Simulation summary

According to r2SCAN+D3, Lu2AgH2 (lutetium silver hydride) (space group #139) has a calculated band gap of 0.00 eV.